First-principles data

[r2SCAN+rVV10] anatase TiO2 with 1 Zn for Ti and 1 W for Ti in 16 formula units, lowest arrangement found, stress-free, space group Pmm2 (remark: not checked against measurements): mean titanium–ligand distance = 1.943 Å, d_min of Ti bonds = 1.854 Å, Ti effective coordination number = 5.9, largest titanium shift from the ideal position = 0.11 Å, mean zinc–ligand distance = 2.040 Å, d_min of Zn bonds = 1.980 Å